First-principles data

Formula  Symmetry  System  Method  Remark  Result
gaseous MnI2  -  name: manganese diiodide  r2SCAN-D4//ωB97X-D3(BJ)  not checked against measurements; this method's vertical and adiabatic electronic energies are in an impossible order, so at least one is poor  first adiabatic ionization energy 9.31 eV
bare Si(111), with adatoms and rest atoms (2×2)  -  surface Si atom (bonded to 5 Si; 2.3 Å below the adsorbate-free surface's top heavy atom) beside reacted AlMe3 (split into C2H6Al (on Si) and CH3 (on Si)), coverage 0.65 per nm²  r2SCAN on r2SCAN+rVV10 geometries  the real surface's full reconstruction is left out; other products may be lower  ground-state partial charge on Si from Bader analysis -0.47 e; Bader charge on Si in the core-hole state, including the charge of the hole -1.49 e
Al1 Ni3  No. 221  diffusion of interstitial bromine, the diffusing bromine pushes a host nickel atom off its site and takes its place along the way  RPBE + harmonic transition-state theory on rescaled r2SCAN geometries and vibrations  not checked against measurements; run without spin, though r2SCAN would give the crystal moments; the small cell strains the interstitial, raising its energy; the small cell strains the saddle, raising its energy; most of the impurity would be trapped at vacancies, so a measured diffusivity would be lower  base-10 logarithm of the diffusivity D (m²/s) at 100 °C -15.0; base-10 logarithm of the diffusivity D (m²/s) at 400 °C -11.3; base-10 logarithm of the diffusivity D (m²/s) at 800 °C -9.5; activation energy for diffusion from the Arrhenius slope at 400 °C 0.62 eV; common logarithm of the diffusion frequency factor D₀ in m²/s at 400 °C -6.6
GaN capped with SiO₂ on its polar surfaces  -  Ga atom (bonded to 3 N at 1.87 to 1.89 Å; 2.3 Å from the defect's centre; 1.1 Å into the GaN from the interface at the Ga face (0001) of GaN) at an O vacancy (charge +2; 0.7 Å into the amorphous SiO2 from the interface at the Ga face (0001) of GaN) in a stack  PBEsol ΔSCF on HSE06 geometries  atoms' shifts narrowly missed their lab check; one small model of the interface  Ga 2p CLS vs. the mean BE in the defect-free GaN interior 1.68 eV; initial-state contribution to the Ga 2p core-level shift relative to the mean line position inside defect-free GaN 1.71 eV; core-hole relaxation part of the Ga 2p chemical shift with respect to the mean line inside the defect-free GaN -0.03 eV